compound; space group; case; theory; remark; result
hafnium zirconium nitride (HfZr2N3); I4/mmm; Ta at the Hf position (Ta_Hf), 1 in 5; PBE; -; density of states N(E) averaged over approximately EF ± 0.4 eV 0.331 states/eV per atom
beta-Sn3N4; P63/m; -; r²SCAN; -; electron effective mass m* 0.11 m_e
(100)-oriented SiGe surface; Pnma; 19.6 Å film, hydrogen-capped; r²SCAN; -; VBM depth below vacuum 4.43 eV
Cs2PtH6; Fm-3m; Sb substituting for Pt, 1 in 4; PBEsol; -; ΔE_sub 4.79 eV
Zn2HfGeO6; R3; -; PBEsol; -; electron effective mass m* 0.30 m_e
VS2 (vanadium(IV) sulfide); P-3m1; 2D sheet, 2 layers; LDA; -; density of states N(E) averaged over approximately EF ± 0.2 eV 0.696 states/eV per atom
hafnium titanium nitride (HfTiN2); P4/mmm; (110) slab, 6.6 Å film; LDA; doubtful: it includes the strain energy of another functional's geometry; surface energy γ 1.74 J/m²
(110)-oriented Ca2SrPBi surface; P4/mmm; 12.3 Å film; MACE-MPA-0 (machine-learned potential); -; surface energy γ 0.42 J/m²